DFT results

Calculations on the reaction Ru(CH3)Cp(CO)2(g) + chd(g) → Ru(s) + C6H6(g) + CpH(g) + 2 CO(g) + CH4(g) (chd: 1,3-cyclohexadiene) with ωB97M-V with measured sublimation enthalpies (remark: this method missed its lab check) yield a ΔH_r at 298 K of -0.33 eV. With ωB97M(2) with measured sublimation enthalpies, we obtain for the reaction Mo(CH2CHCH2)Cp(CO)2(g) + 9 H2O2(g) → Mo(s) + 10 CO2(g) + 14 H2(g) (remark: the same calculation in ωB97M-V missed its lab check) a ΔH_r at 298 K of -26.51 eV.